Simulation summary

## Mo(C6H6)2/W(110), clean surface, coverage 0.88 per nm², intact
r2SCAN+rVV10 results
remark: partly dissociated, with a bond stretched by over 18%
net Bader charge on the adsorbate: -1.36 e